Calculated properties

InN (space group P63mc) with 1.39% C occupancy of the In sites (4.5×10²⁰ C atoms per cm³), neutral-dopant supercell, cell held at the pristine r2SCAN lattice, mirror-only site symmetry, spin-orbit coupling omitted
functional: LAK on r2SCAN geometries
remark: not checked against measurements
EF relative to the CB edge (undoped host, equal number of excess electrons, jellium countercharge): 1.181 eV

InGaZnO4:Ti (R3m, 25% substitution on the Zn site, [Ti] = 3.1×10²¹ cm⁻³), crystal with separate Ga and Zn layers, neutral dopants in a periodic supercell, undoped r2SCAN lattice parameters, Cs site symmetry, without SOC
functional: r2SCAN meta-GGA
remark: not checked against measurements; another form is close in energy, and other methods may prefer it
Fermi energy referenced to the CBM (RBA, dopant-free host, same electron density): 1.979 eV
Fermi-level DOS of the undoped crystal in the rigid-band approximation (RBA) at the same electron density n: 3.4e+21 per eV per cm³

Zn2SnO4 (P4122) with Ga on 6.25% of the Zn sites (1.5×10²¹ cm⁻³), periodic array of neutral dopants, site beside 6 O, at the undoped r2SCAN lattice, site symmetry 2, no spin-orbit coupling
functional: TASK on r2SCAN geometries
remark: not checked against measurements; another form is close in energy, and other methods may prefer it
EF relative to the CB edge (undoped host, equal number of excess electrons, jellium countercharge): 1.301 eV

ZnTe (F-43m) with 6.25% of the Te atoms replaced by I (1.1×10²¹ cm⁻³), periodic dopant array, charge state q = 0, cell fixed to the undoped r2SCAN+rVV10 lattice, no SOC
functional: LAK on r2SCAN geometries
remark: not checked against measurements; the sampled k-points may miss some valleys
EF relative to the CB edge (undoped host, equal number of excess electrons, jellium countercharge): 0.570 eV